| compound | space group | theory | calculated least direct gap with spin-orbit coupling [eV] |
|---|---|---|---|
| Tl12O5Se | C2/m | r2SCAN+rVV10 | 0.65 |